Simulation summary

Crystal, Symmetry, System, Method, Remark, Result
"SnSSe/GaSe van der Waals bilayer in AbbA CaB stacking, upper SnSSe layer with S facing GaSe, Se facing vacuum and Sn in between", -, "stacking order: bottom → top, anions: uppercase, in-plane lattices: strained to match", HSE06-D3(BJ) on r2SCAN+rVV10 geometries, "not checked against measurements; sensitive to the layer spacing, which this method didn't relax", E − E(AbbA BcA) 8.37 meV per unit cell
Ga7AlAs8, F-43m, "interstitial O, an ordered alloy", r²SCAN, -, "closest oxygen–aluminum distance, charge state 0 1.70 angstrom; closest oxygen–aluminum distance, charge state -2 1.84 angstrom"
a-In–Ga–Zn–O with cation ratio In:Ga:Zn = 3:2:1, -, "O atom (neighbours Ga at 1.85 Å (which has 3 O), In at 2.04 Å (6 O), In at 2.28 Å (6 O); 3.04 Å from the defect) at an O vacancy holding one H (charge 0; as H on metal; the missing O was bonded to 2 In, 1 Ga and 1 Zn; nearest metals Zn at 1.9 Å, Ga at 2.0 Å, In at 2.5 Å, In at 3.0 Å and In at 3.6 Å)", LAK on r2SCAN geometries, a learned potential made the glass; it may ionize in a larger cell; this form is never the stable one in HSE06, l = 0 component of the spin population in the atom's PAW augmentation sphere 0.008 electrons; α minus β p-electron population in the atom's PAW sphere 0.041 electrons
B on Zr's site in amorphous Zr41Si11N48, -, mean over sites, r²SCAN, a learned potential made the glass, QTAIM charge of B 1.98 e; Bader volume of B 3.2 Å^3; local moment on the B atom 0 μ_B; first-neighbour distance of the B atom 1.46 angstrom
an O vacancy in amorphous In-Si oxide (In:Si = 5:1), -, -, HSE06 (relaxed in HSE06), a learned potential made the glass; not checked against measurements, "σ_sites of the minimum single-hop vacancy hopping barrier, q = +2 0.43 eV"
"AlP:Te (F-43m, [Te] = 1.5×10²¹ cm⁻³, 6.25% of the P sublattice)", -, "periodic charge-neutral doping, pristine r2SCAN lattice constants, SOC not included", TASK on r2SCAN geometries, not checked against measurements, number of free electrons per dopant atom 1
rutile TiO2–ZrO2 with (101) superlattice ordering, -, "P21/c symmetry, alternating blocks of 3 and 1 cation planes, mechanically free", r2SCAN+rVV10, not checked against measurements; the rutile cell can't hold a distortion that may lower it, O contribution to the valence band maximum 0.98; Ti contribution to the conduction band minimum 0.95
LaCl3(10-10), -, "reaction La(CH3COO)* + Cl* + CH3COOH(g) → La(CH3COO)2* + HCl(g) at a top La atom (originally bonded to 8 Cl), 1.96 nm² cell", rev-vdW-DF2//r2SCAN+rVV10, not checked against measurements, energy of reaction for ligand uptake -0.15 eV